Computed values

B_Si at the C-core Lomer edge dislocation in silicon carbide (space group No. 216) (Burgers vector 1/2⟨110⟩, line along ⟨110⟩, glide plane (001), core structure: 5/7 ring, one defect per 12.3 Å of line) was studied in HSE06 on r²SCAN geometries (remark: the same calculation in r2SCAN missed its lab check in Si; the crystal between the cell's cores is strongly sheared), where its segregation energy to the dislocation with E_F at VBM + 0.34 eV, sign chosen so that positive means attraction equals 2.40 eV and its segregation energy to the dislocation with E_F at VBM + 2.18 eV, sign chosen so that positive means attraction equals 1.03 eV.